DFT results

- CoFeV4O12 (P1, no. 1): r²SCAN+U V_zz at the Co nucleus 8.72 ×10²¹ V/m², (V_xx − V_yy)/V_zz at the Co site 0.16, Co NQCC (absolute value) 88.5 MHz, max. NQR freq. (Co) 18.9 MHz, V_zz at the Fe nucleus 18.9 ×10²¹ V/m², (V_xx − V_yy)/V_zz at the Fe site 0.29
- Na2MnCl6 (R-3, no. 148): r²SCAN+U+rVV10 electron effective mass 2.00 m_e
- NaPbMnCl6 (C2): r²SCAN+U+rVV10 average net Bader charge per Na atom 0.88 e, average net Bader charge per Pb atom 1.38 e, average net Bader charge per Mn atom 1.61 e, average net Bader charge per Cl atom -0.64 e
- CsLiThTe3 (Cmcm, no. 63): r²SCAN+rVV10 atomic volume 37.2 A^3/atom